Calculated properties

- S2Se2Te2Zr3 (P1), P1 order with 53% unlike pairs: r²SCAN+D3(BJ) E_f -1.5 eV atom⁻¹